DFT results

Formula	Space group	Case	Functional	Result
Y4Ga3Sn	Imm2	-	r2SCAN	ΔHf -0.78 eV per atom
AgAlCd₂S₄	Pmn2₁, No. 31	temperature: 600, bands: hse06, carriers: holes, doping: 19	AMSET without the carriers' screening of phonons (r2SCAN's bands fitted to HSE06's, with spin-orbit coupling)	AMSET-predicted Seebeck coefficient α at nh = 10¹⁹ cm⁻³ and T = 600 K 479 μV/K; p-type PF_max (AMSET, 600 K) 3.1 μW/(cm K²); doping-optimised p-type AMSET power factor along the most favourable axis at 600 K 4.9 μW/(cm K²); AMSET peak σS² along the most favorable axis divided by σS² along the least favorable axis at equal p-type doping and 600 K 2.4; figure of merit zT at 600 K and optimal hole doping, using an assumed value of κl 0.17
In3AlSb4	P-43m	-	a fit to the RPA's screening (on r2SCAN's bands)	inverse screening length μ 1.11 Å⁻¹
MgO₅Zn₄	P3m1, No. 156	wavelength: 443, thickness: 2000, diameter: 50, bias: 3, gap: HSE06, bands: semilocal	a photodiode's simulation (drift-diffusion, with HSE06's gap and AMSET on r2SCAN's bands)	PD bandwidth 7.41 GHz; QE (λ = 443 nm) 100 %; η × f_3dB 7.39 GHz; photocurrent density at saturation 458.6 A/cm²
CaO₄Sc₂	Pmmn, No. 59	-	HSE06	BTE-calculated a-axis lattice thermal conductivity κL at room temperature at the HSE06 level 4.15 W/m·K; BTE-calculated LTC along the b axis at room temperature using HSE06 7.09 W/m·K; κL,c (300 K, BTE, HSE06) 7.42 W/m·K; HSE06 BTE mean free path Λ50 at 50% thermal conductivity accumulation at room temperature 23.0 nm; κL,avg (300 K, isotopically pure, BTE, HSE06) 6.27 W/m·K; four-phonon scattering rate normalized to the total rate for heat-carrying phonons at room temperature (BTE at the HSE06 level) 6.6 %
D019 Ir₃W(0001) slab	P6₃/mmc, No. 194	-	r2SCAN	work function 5.42 eV
chalcopyrite CuGaTe₂	-	temperature: 300, bands: hse06, carriers: electrons, doping: 19	phonons at Γ and the response to a field (r2SCAN+rVV10)	static dielectric constant εs (AMSET input) 13.3; effective polar optical phonon energy 25 meV
Ge₂HoRh₂(105) slab	I4/mmm, No. 139	-	r2SCAN	work function 4.05 eV
CdSc2Se4	Fd-3m	start: r²SCAN	GW (G0W0 from r2SCAN)	calculated band gap 1.85 eV
AgMg₂	I4/mmm, No. 139	-	r2SCAN	atomic volume 19.2 Å3/atom
AgIn₅La	P4/mmm, No. 123	-	PBEsol	electron-phonon-coupling-weighted log-average phonon energy 8.1 meV; intrinsic London penetration depth 45 nm; coherence length ξ of the defect-free superconductor 1147 nm; twice the first moment of the Eliashberg function α²F(ω) 51 meV²
Bi₃InTe₆	R3m, No. 160	temperature: 300, bands: hse06	Boltzmann transport at a constant relaxation time (r2SCAN's bands fitted to HSE06's, with spin-orbit coupling)	thermopower of the undoped material at room temperature -30 μV/K